First-principles data

At the ωB97X-D3(BJ) level, the SiH2I2···HN(CH3)2 precursor complex on the gas-phase protolysis pathway to SiH2IN(CH3)2 + HI (2S+1 = 1) shows a r_H–I (bond formed during the reaction) of 2.98 angstrom and a bond order (Mayer) of the H–I bond formed on going from reactants to products of 0.00.